Calculated properties

a-TiO2 (4.1 OH nm⁻²) with adsorbed Mo(CO)5 formed from Mo(CO)6 by release of CO, reaction Mo(CO)5* + H2 → Mo(CO)4(H2)* + CO, surface cell area 1.46 nm² by r²SCAN+rVV10 (remark: one patch of a glass that a learned potential made) → length of the Mo-H bond created by the reaction, measured in the product 2.05 Å
β-Si3N4(0001) with 6.0 OH and 6.0 NH per nm², carrying the product of O-H* + MoOF4 → O-MoOF3* + HF, reaction MoOF3* + H2 → MoHOF2* + HF, 1.50 nm² cell by r²SCAN+rVV10 (remark: the precursor's own reaction is doubtful; the slab has a lower form) → length of the Mo-H bond created by the reaction, measured in the product 1.70 Å
amorphous SiO2 with 4.1 OH per nm², carrying the product of O-H* + Mo(PhEt)2 → O-Mo(PhEt)(PhEt·H)*, reaction Mo(PhEt)(PhEt·H)* + H2 → MoH(PhEt)* + PhEt·H2, surface cell area 1.45 nm² by r²SCAN+rVV10 (remark: one patch of a glass that a learned potential made; the precursor's own reaction is doubtful; the slab has a lower form) → length of the Mo-H bond created by the reaction, measured in the product 1.69 Å
AlN(0001), with NH2 on three in four of the top Al atoms and NH3 on the rest, carrying the product of N-H* + MoF6 → N-MoF5* + HF, reaction MoF5* + H2 → MoHF4* + HF, 1.00 nm² cell by r²SCAN+rVV10 (remark: the polar slab has an unscreened field; the precursor's own reaction is doubtful; the reference surface relaxed to a lower form) → length of the Mo-H bond created by the reaction, measured in the product 1.67 Å